Computed values

At the DFT-r2SCAN level, an O atom (bonded to 2 In and 1 Zn; 3.44 Å from the defect) at an O vacancy holding one H (charge -1; as H on metal; the missing O was bonded to 3 In and 1 Zn; nearest metals Ga at 1.6 Å, In at 1.7 Å, In at 2.4 Å, Zn at 3.0 Å and In at 3.6 Å) in amorphous oxide with a metal composition of In:Ga:Zn = 2:1:1 (remark: not checked against measurements; a learned potential made the glass; metals trap two of the electrons, and in HSE06 such forms are almost never as stable as charge +1; without the cell's charged background, about 0.2 eV higher per unit of positive charge; with the core hole its sign may differ) shows an O 1s binding energy shift in the initial-state approximation, relative to the O mean in the pristine film of -0.12 eV and an initial-state O 1s core-level binding energy shift relative to the same atom in the defect-free structure of -0.08 eV.
According to PBEsol ΔSCF on r²SCAN geometries, the complex formed by a substitutional As dopant and a substitutional S dopant in diamond cubic Si (charge +1, atom: As with 3 Si at 2.37 Å, part of the defect) (remark: such values missed their lab check; one k-point can split like atoms by about 0.3 eV) has an As 3d BE shift referenced to the arsenic-on-silicon defect with charge +1 of -1.03 eV.
At the HSE06 on r²SCAN+rVV10 geometries level, polar o-HfO2 co-doped with cation-site La (3.12%) and anion-site F (1.56%) (fully relaxed at zero stress, one Hf31LaO63F special quasirandom structure, uniform switching path that exchanges the polar and spacer layers) (remark: not checked against measurements; may be too low, as this method's own top may lie elsewhere) shows a ferroelectric switching barrier of 45.1 meV per formula unit.
According to transition-state theory on r²SCAN+rVV10, a single Mo adatom on Zn-substituted Cu(111) (Zn in 1/4 of the top layer) (remark: not checked against measurements; the added element's arrangement is assumed) has a k_hop per path along the easiest direction (T = 25 °C) of 6.5e+08 s⁻¹, a k_hop per path along the easiest direction (T = 100 °C) of 3e+09 s⁻¹, a k_hop per path along the easiest direction (T = 250 °C) of 1.7e+10 s⁻¹ and a k_hop per path along the easiest direction (T = 400 °C) of 4.6e+10 s⁻¹.
According to LAK on r²SCAN geometries, an O atom (neighbours Zn at 1.94 Å (which has 4 O), Zn at 1.98 Å (4 O), Zn at 1.98 Å (4 O), Zn at 2.07 Å (4 O); 2.52 Å from the defect) at interstitial H (charge 0; as H on metal; nearest metals Zn at 1.7 Å, Zn at 1.8 Å, Zn at 2.1 Å, Zn at 3.5 Å and Ga at 3.5 Å) in amorphous oxide with a metal composition of In:Ga:Zn = 2:1:3 (remark: a learned potential made the glass; the structure isn't a minimum in HSE06; this form is never the stable one in HSE06) has an isotropic ¹⁷O hyperfine constant a_iso of -22.1 MHz, a principal ¹⁷O HFCC (smallest in magnitude) of -0.1 MHz, a principal ¹⁷O hyperfine coupling constant of intermediate magnitude of 0.2 MHz and a principal ¹⁷O hyperfine coupling constant of largest magnitude of -66.4 MHz.
At the r²SCAN-D4//ωB97X-D3(BJ) level, the gas-phase dissociative ionization e⁻ + FeCp(SiH3)(CO) → Fe(SiH3)(CO) + Cp⁺ + 2 e⁻ (remark: not checked against measurements) shows a thermochemical threshold at 0 K of 11.67 eV.
At the B3LYP-D4/C-PCM level, the third saddle point along the reaction path for Ga–P bond rupture by HF in water-solvated GaCl2(H2O)-PH2 (cluster model for GaP) (3 further explicit waters, etchant at 1 mol/L, a path on which the metal first binds the new group; at this point: Ga-P breaks) shows a d(Ga–P) for the bond to the leaving group of 3.157 Å and an imaginary frequency (absolute value) of 68 cm-1.
At the DFT-r2SCAN level, vacancy-mediated Ni diffusion in TaN (P-6m2) (on the Ta sublattice, in a pair with one Ta vacancy) (remark: not checked against measurements; a lower path may be missing; activation energies built on it missed their lab check) shows an E_m in the (001) plane of 2.90 eV, an upper bound on the 3D migration barrier of 4.00 eV and a maximum saddle-point energy of the dopant-moving jumps, with the lowest dopant–vacancy pair as zero of 1.40 eV.